Calculated properties

| Formula | Symmetry | System | Theory | Remark | Result |
|---|---|---|---|---|---|
| a-In–Ga–Zn–O with cation ratio In:Ga:Zn = 1:4:1 | - | O atom (neighbours Ga at 1.81 Å (which has 5 O), Ga at 1.89 Å (5 O), Ga at 1.95 Å (5 O)), pristine structure from quench run 8, 1 eV line broadening, absolute energy scale set by the measured peak of ZnO | LAK with a full core hole on r²SCAN geometries | not checked against measurements; a learned potential made the glass | peak cross-section of the O K-edge absorption (1st of 3 peaks) 0.81 Mb; peak cross-section of the O K-edge absorption (2nd of 3 peaks) 0.96 Mb; peak cross-section of the O K-edge absorption (3rd of 3 peaks) 0.76 Mb |
| MgO | - | Ti substitutional on Mg neighboring a Sc substitutional on Mg ($\mathrm{Ti_{Mg}}$–$\mathrm{Sc_{Mg}}$), charge +1, spin 1, about C2v symmetry, nucleus: Ti with 6 O at 2.13 to 2.16 Å, part of the defect and with the most spin | DD-PBE0 on HSE06 geometries | transition-metal guests' couplings missed their lab check; much of the isotropic part may be the PAW potential's error; the orbital term is left out, and may be large | isotropic ⁴⁷Ti hyperfine coupling a 38.0 MHz |
| rs-SrO (16-f.u. supercell, 4 Sr replaced with Ba) | - | SQS, no configurational averaging, zero stress, space group: P1 | HSE06 on r²SCAN+rVV10 geometries | not checked against measurements | theoretical band gap 3.97 eV |
| HF$_{2}$⁻-induced splitting of the Hf–N bond in the oxidized hafnium nitride surface model HfF$_{3}$-NH$_{2}$ under aqueous conditions | - | explicit solvation by 3 further H2O, 1 mol dm⁻³ etchant, mechanism in which the metal first coordinates the new ligand | DLPNO-CCSD(T)/CBS//B3LYP-D4 plus ωB97M-V/SMD solvation | this method missed its lab check; includes the metal's uptake of water; the metal may hold too few waters | Gibbs energy of the product complex relative to the separated reactants (25 °C) -232.9 kJ/mol |
| β-Si$_{3}$N$_{4}$ | P6$_{3}$/m, no. 176 | H interstitial neighboring a Si vacancy ($\mathrm{H_{i}}$–$\mathrm{V_{Si}}$), M$_{tot}$ = 0 μ_B at q = -1, M$_{tot}$ = 1 μ_B at q = -2, metastable state at q = -1 | HISS | one charge is never the lowest (negative U); such values missed their lab check | vertical emission energy if radiative (electron capture at charge -1) 3.41 eV; vertical photoionization energy (electron release from charge -2) 5.44 eV; vertical emission energy if radiative (hole capture at charge -2) 1.18 eV; vertical photoionization energy (hole release from charge -1) 3.22 eV |
| lone Rh ad-atom on Hf(0001) | - | - | r²SCAN+rVV10 | this method missed its lab check on barriers; the slab's magnetism may be an artefact | hopping diffusion barrier in the easiest direction 0.304 eV |
| a-In–Ga–Zn–O with cation ratio In:Ga:Zn = 1:3:6 | - | O atom (neighbours Zn at 1.90 Å (which has 4 O), Zn at 1.93 Å (4 O), Zn at 2.06 Å (4 O), Ga at 2.06 Å (5 O); 3.17 Å from the defect) at interstitial H (charge -1; as H on metal; nearest metals Zn at 1.7 Å, Zn at 1.9 Å, Zn at 2.0 Å, Zn at 3.1 Å and Zn at 3.4 Å) | HSE06 ΔSCF on r²SCAN geometries | not checked against measurements; a learned potential made the glass; usually not the lowest form at this charge; includes a lasting rearrangement of the glass; without the cell's charged background, about 0.2 eV higher per unit of positive charge | core-level O 1s binding-energy shift (relative to its element's mean in the defect-free film) -0.27 eV |
| amorphous ternary oxide containing gallium and zinc in a mole ratio of 1 to 1 | - | O atom (bonded to 1 Ga and 3 Zn; 2.88 Å from the defect) at interstitial H (charge -1; as a hydroxyl; nearest metals Zn at 2.2 Å, Zn at 2.3 Å, Ga at 2.4 Å, Ga at 2.5 Å and Zn at 2.6 Å) | HSE06 on r²SCAN geometries | such values missed their lab check; a learned potential made the glass; metals trap two of the electrons; includes a lasting rearrangement of the glass | quadrupole coupling C_Q of ¹⁷O -2.82 MHz |
| AlN | - | H interstitial neighboring a Ga substitutional on Al ($\mathrm{H_{i}}$–$\mathrm{Ga_{Al}}$), charge 0, spin 1/2, about Cs symmetry, nucleus: Al with 4 N at 1.88 to 1.90 Å, 3.97 Å from the atom with the most spin, mean of 2 alike | DFT-HSE06 | this charge is never the stable one; the isotropic part lacks core polarization | isotropic ²⁷Al hyperfine coupling a 24.2 MHz; axial ²⁷Al hyperfine coupling b (A∥ = a + 2b) 2.64 MHz |
| Zn2SnO4 (P4122) with Zr on 25% of the Sn sites (3.1×10²¹ cm⁻³) | - | periodic array of neutral dopants, at the undoped r2SCAN lattice, no spin-orbit coupling | LAK on r²SCAN geometries | not checked against measurements | shift of the valence band edge on doping (aligned at the host's cores) -0.022 eV; spectral weight kept by the valence band edge 98 %; share of the valence band edge on Zr 0.2 %; shift of the conduction band edge on doping (aligned at the host's cores) 0.314 eV; spectral weight kept by the conduction band edge 88 %; share of the conduction band edge on Zr 1.3 % |
| polar orthorhombic Hf$_{0.25}$Zr$_{0.75}$O$_{2}$ with Ti substituting for 3.12% of the cations | - | no applied stress, one quasirandom Zr$_{24}$Hf$_{7}$TiO$_{64}$ supercell, single-domain homogeneous reversal, Pbcm-mediated, O crossing from one side of the cation planes to the other | DFT-r2SCAN | not checked against measurements | switching barrier 145.1 meV per formula unit; energy of the reversed state relative to the start, with the dopants left in place 0.1 meV per formula unit; spontaneous polarization (half the charge switched along c) 69.4 μC/cm² |
| Co at the Ir(111)/TiN(001) coincidence interface | - | 1 solute per 1.02 nm², 16:11 surface unit cell match, twist angle 4.3°, TiN strain 3.6% and 0.3% | RPBE | the same calculation in r2SCAN missed its lab check; an idealized interface, with no sites tried inside the TiN | Rice-Wang change in the work of separation per solute atom (negative if embrittling) (solute on the Ir fracture surface) -0.03 eV |
| bare rutile TiO$_{2}$(110) | - | ordered monolayer of the carboxylic acid C7H6O2 (R-COOH → RCOO* + H*, R = phenyl, H* on a surface anion) | optB88-vdW on rev-vdW-DF2 geometries | this kind of calculation missed its lab check; sensitive to the slab's thickness; at one density or more, not every molecule is bonded to the surface; at one density or more, protons moved, so the layer isn't quite the equation's product | packing density with the lowest energy per molecule (out of 2.61, 3.49 and 5.23) 2.61 molecules/nm² |
| unpassivated (001) face of β-Mo$_{2}$N | - | ordered monolayer of the carboxylic acid C5H10O2 (R-COOH → RCOO* + ½ H2, R = butyl), grafting density 5.54 molecules/nm², 1 per simulation cell | BEEF-vdW on rev-vdW-DF2 geometries | not checked against measurements; r2SCAN+rVV10's magnetism here may be an artefact | work function of the uncoated surface 4.06 eV |
| H-Ge(110) surface with each top Ge atom singly terminated | - | etch step (*Ge)(*GeH)GeF2 + HF(g) + HF(g) → (*Ge)GeF3 + *GeH2 + HF(g) (HF breaking the Ge-Ge chain bond, with a second HF as the proton's relay; once the site has reacted with 1 HF), lateral cell size: 1.36 nm² | RPBE//r²SCAN+rVV10 | r2SCAN+rVV10 missed its lab check on barriers | activation barrier (from the adsorbed state) 2.07 eV; transition-state energy (relative to the separated reactants) 1.66 eV; reverse barrier (from the adsorbed products) 1.01 eV |
| amorphous HfO2 with 6.7 OH per nm² | - | reaction O-H* + InMe3 → O-InMe2* + CH4 (first ligand exchange), 1.19 nm² cell | HSE06-D3(BJ)//r²SCAN+rVV10 | one patch of a glass that a learned potential made | theoretical gap of the thin slab with its surface states (before the step) 5.28 eV; highest occupied level of the slab (before the step, relative to vacuum) -6.39 eV; lowest unoccupied level of the slab (before the step, relative to vacuum) -1.11 eV; theoretical gap of the thin slab with its surface states (at the transition state) 5.28 eV; theoretical gap of the thin slab with its surface states (after the step, with any gaseous product gone) 5.23 eV; highest occupied level of the slab (after the step, with any gaseous product gone, relative to vacuum) -6.45 eV |
| fluorinated wurtzite ZnO(10-10), with 11.9 F per nm² | - | C atom (bonded to O and 2 C; one of 2 alike) of intact adsorbed hexafluoroacetylacetone (enol), coverage 0.75 per nm² | r²SCAN ΔSCF on r²SCAN+rVV10 geometries | not checked against measurements; the surface is metastable, as it has a lower form; at best metastable, as a reacted form is lower; a bond of the surface opens | initial-state part of the C 1s shift (relative to C bonded to O and 2 C in gaseous Hhfac, a mean over 2 such atoms) 1.37 eV |
| a-In–Ga–Zn–O with cation ratio In:Ga:Zn = 3:1:1 | - | O atom (bonded to 3 In and 1 Ga; 3.45 Å from the defect) at an O vacancy holding one H (charge +1; as H on metal; the missing O was bonded to 2 In, 1 Ga and 1 Zn; nearest metals Ga at 1.7 Å, In at 2.2 Å, In at 2.3 Å, Zn at 2.7 Å and Ga at 3.2 Å) | DFT-r2SCAN | not checked against measurements; a learned potential made the glass; includes a lasting rearrangement of the glass; without the cell's charged background, about 0.2 eV higher per unit of positive charge; with the core hole its sign may differ | initial-state O 1s binding-energy shift (relative to its element's mean in the defect-free film) 0.51 eV; initial-state O 1s binding-energy shift (relative to the same atom without the defect) 0.00 eV |
| bixbyite In2O3 | Ia-3 | Zr on In's site next to interstitial O, charge -1, on the In site with 6 O at 2.13 to 2.23 Å, atom: O with 1 Zr at 2.02 Å, 3 In at 2.14 to 2.40 Å and 4 O at 2.47 to 2.59 Å, part of the defect | HSE06 ΔSCF on r²SCAN geometries | such values missed their lab check | core-level O 1s binding-energy shift (relative to the perfect crystal) -1.47 eV |
| the aqueous cleavage of the Si-O bond of Si(OH)2F-OSiH3 (a cluster model of SiO2) by OH⁻ | - | 6 further explicit waters, etchant at 1 mol/L, associative path | PBE0-D3(BJ)/SMD//B3LYP-D4 | this method missed its lab check | Gibbs energy of the reactant complex relative to the separated reactants (25 °C) -35.4 kJ/mol; Gibbs energy of the first transition state relative to the separated reactants (Si-O forms, 25 °C) 18.3 kJ/mol; Gibbs energy of the first intermediate relative to the separated reactants (adduct, 25 °C) 15.8 kJ/mol; Gibbs energy of the second intermediate relative to the separated reactants (adduct, 25 °C) 23.8 kJ/mol; Gibbs energy of the third intermediate relative to the separated reactants (adduct, 25 °C) -25.3 kJ/mol; Gibbs energy of the fourth transition state relative to the separated reactants (Si-O breaks, 25 °C) 12.3 kJ/mol |
| TiAlN$_{2}$ | I4$_{1}$/amd, no. 141 | bound I–vacancy pair, with the vacancy on the Ti site,, I next to 6 N and 3 Ti, one Al atom moved from its own site to a site of Ti, including the vacancy's formation, I taken from HI with release of H2, removed Ti referred to the pure element | PBEsol on rescaled r²SCAN geometries | not checked against measurements | solution energy (without zero-point energy) 11.81 eV; solution energy (with zero-point energy from r2SCAN) 11.84 eV |
| gaseous Al(CH2Ph)Cl2 | - | name: (benzyl)dichloroaluminium | CCSD(T)//ωB97X-D3(BJ) | - | vertical ionization energy 8.79 eV; adiabatic ionization energy 8.36 eV |
| amorphous ternary oxide containing gallium and zinc in a mole ratio of 1 to 2 | - | O atom (bonded to 2 Ga and 2 Zn; 2.79 Å from the defect) at an O vacancy holding one H (charge -1; as H on metal; the missing O was bonded to 2 Ga and 1 Zn; nearest metals Zn at 1.8 Å, Ga at 1.9 Å, Ga at 2.1 Å, Zn at 2.7 Å and Ga at 3.4 Å) | LAK on r²SCAN geometries | such values missed their lab check; a learned potential made the glass; metals trap two of the electrons, and in HSE06 such forms are almost never as stable as charge +1 | quadrupole coupling C_Q of ¹⁷O 2.16 MHz |
| amorphous InGaZnO$_{4}$ surface with 6.9 OH groups per nm² | - | band of the symmetric Si-Cl stretch of Cl bonded to Si (mixed with the skeletal bend at Si bonded to Cl, two O and Si; one mode per cell) at the reacting site after the step O-H* + O-Si(SiCl3)Cl2* → (O)2Si(SiCl3)Cl* + HCl (earlier: Si2Cl6 binds at O-H and loses Cl as HCl; SiCl3 = trichlorosilyl), slab model with a cell area of 1.2 nm² | rev-vdW-DF2 | one small patch, and a learned potential made the glass; the product may have lower forms | mean length of the stretching bonds 2.063 Å |
| thermal ALD of Ru on Ru(10-11) from Ru(Me-amd)2(CO)2, then H2 | - | doses: 10 Pa for 2 s then 100 Pa for 10 s, with 5 s purges, Me-amd: N,N'-dimethylacetamidinate | a mean-field microkinetic model on rev-vdW-DF2 (worse than guessing on published processes) | this model missed its lab check; the precursor already loosens a ligand as it lands; the model has no sink for the precursor's carbon, so any that stays limits growth; self-limited growth, with solid C favoured | net Ru growth per cycle (200 °C) 1.1 atoms/nm²; net Ru growth per cycle (300 °C) 1.6 atoms/nm²; net Ru growth per cycle (400 °C) 1.8 atoms/nm² |
| organosilicate glass (SiCOH) with one methyl group to each Si (modelled as Si22C22O33H66) | - | one NO molecule, at one cell's lowest site, centred 2.16 Å from the nearest atom of the undisturbed glass, closest contact N to H 2.45 Å | rev-vdW-DF2 on r²SCAN+rVV10 geometries | not checked against measurements; the glass is a bond-switching model; the search can miss sites where the gas takes an electron or reacts | solution energy (from the free gas, negative if bound) -0.22 eV |
| amorphous In-Zn oxide (In:Zn = 1:3) | - | Zn atom (bonded to 4 O; 2.79 Å from the defect) at an O vacancy with one H 3.2 Å away (charge -1; as H on metal; the missing O was bonded to 4 Zn; the metals nearest to the vacant site are Zn at 1.5 Å, Zn at 1.6 Å, Zn at 2.0 Å, Zn at 2.7 Å and Zn at 3.2 Å) | DFT-r2SCAN | such values missed their lab check; a learned potential made the glass; it may ionize in a larger cell; metals trap two of the electrons, and in HSE06 such forms are almost never as stable as charge +1 | quadrupole coupling C_Q of ⁶⁷Zn 28.0 MHz; field-gradient asymmetry η 0.71 |
| zinc-blende InP | F-43m | Ag on In's site, net spin 2 μB at charge 0 and 1 μB at charge -1 | DFT-r2SCAN | - | mass-weighted displacement ΔQ between the charge states (0/-1) 1.93 amu^½ Å; largest displacement of an atom between the charge states (0/-1) 0.07 Å |
| monoclinic Ga$_{2}$O$_{3}$ | - | O self-interstitial neighboring a Zr substitutional on Ga ($\mathrm{O_{i}}$–$\mathrm{Zr_{Ga}}$), charge 0, spin 1/2, on the Ga site with 6 O at a mean 2.00 Å, about C1 symmetry, nucleus: Zr with 7 O at 2.05 to 2.24 Å, part of the defect, 2.08 Å from the atom with the most spin | DFT-HSE06 | this charge is never the stable one | quadrupole coupling eQVzz/h of ⁹¹Zr -33.1 MHz; field-gradient asymmetry η 0.77; net spin on the atom (in its Voronoi cell) -0.015 electrons; net s spin on the atom (in its PAW sphere) -0.003 electrons; net p spin on the atom (in its PAW sphere) -0.001 electrons; net d spin on the atom (in its PAW sphere) -0.012 electrons |
| F in-diffusion at Ir(211) (stepped surface) | - | initial state: most stable subsurface site down to 2.15 Å, final state: most stable site 2.15–4.3 Å deep, moving atom: the most weakly adsorbed of 7 F per cell (9.6 nm⁻²), others remain adsorbed | BEEF-vdW + harmonic transition-state theory on rescaled rev-vdW-DF2 geometries and vibrations | not checked against measurements; metastable, as a structure with a displaced host atom lies over 1 eV lower; a lower minimum on the outer side makes the barrier from there higher; the saddle leads to a state with a displaced host atom | log10 of the rate constant in s⁻¹ (200 °C) 5.5; log10 of the rate constant in s⁻¹ (300 °C) 6.8; log10 of the rate constant in s⁻¹ (400 °C) 7.8 |
| rhombohedral perovskite LaAlO$_{3}$ | - | Fe substitutional on Al ($\mathrm{Fe_{Al}}$) | DD-RSH-CAM | less sure for a partly filled d or f shell; r2SCAN misplaces the host's 4f levels; the host's gap may be too wide; this method missed its lab check | transition level above valence band (+3/0) 0.69 eV; transition level below conduction band (+3/0) 5.73 eV; transition level above valence band (0/-1) 4.81 eV; transition level below conduction band (0/-1) 1.61 eV |
| bare α-quartz SiO$_{2}$(0001) with a siloxane-bridged termination | - | one impact of a neutral 25 eV Kr atom, incident along the normal, aimed at a point 0.1 Å from the highest Si atom, on a line that passes 1.57 Å from O at the top and 1.51 Å from O 0.1 Å below the top, slab at 0 K, depths below the host's highest atom, negative above it | r²SCAN molecular dynamics | one trajectory, not a mean | distance from the projectile to its nearest atom (at 1.3 fs) 3.61 Å; distance from the projectile to its nearest atom (at 9.8 fs) 3.04 Å; distance from the projectile to its nearest atom (at 18.4 fs) 2.53 Å; distance from the projectile to its nearest atom (at 29.1 fs) 1.91 Å; distance from the projectile to its nearest atom (at 35 fs) 1.74 Å; distance from the projectile to its nearest atom (at 64.9 fs) 2.68 Å |